Calculated properties

Q: What does a mean-field microkinetic model on r2SCAN+rVV10//rev-vdW-DF2 (worse than guessing on published processes) give for ruthenium thermal ALD on Ru(0001), precursor Ru(CH2CHCHCH2)(CO)3, second reactant O2, third reactant NH3 (doses: 10 Pa for 2 s then 100 Pa for 10 s then 100 Pa for 10 s, with 5 s purges) (remark: this model missed its lab check; the precursor already loosens a ligand as it lands; the model has no sink for the precursor's carbon, so any that stays limits growth; self-limited growth, with solid RuO2 favoured)?
A: The net areal density of Ru atoms added per cycle at 100 °C is 1.1 atoms/nm².

Task: estimate the a mean-field microkinetic model on r2SCAN+rVV10//rev-vdW-DF2 (worse than guessing on published processes) result for thermal ALD of RuSi on Ru/Si-terminated CsCl-type RuSi(110) from Ru(C6H6)(chd), then Si3H8 (doses: 10 Pa for 2 s then 100 Pa for 10 s, with 5 s purges, chd: 1,3-cyclohexadiene) (remark: this model missed its lab check; growth from the precursor alone may be false; the model has no sink for the precursor's carbon, so any that stays limits growth; no growth of RuSi, with solid SiC favoured; that may be false, as this functional puts deposition too far uphill).
Answer: net areal density of Ru atoms added per cycle at 100 °C 0.00 atoms/nm², net areal density of Si atoms added per cycle at 100 °C 0.00 atoms/nm², net areal density of Ru atoms added per cycle at 200 °C 0.00 atoms/nm², net areal density of Si atoms added per cycle at 200 °C 0.00 atoms/nm², net areal density of Ru atoms added per cycle at 300 °C 0.00 atoms/nm² and net areal density of Si atoms added per cycle at 300 °C 0.00 atoms/nm²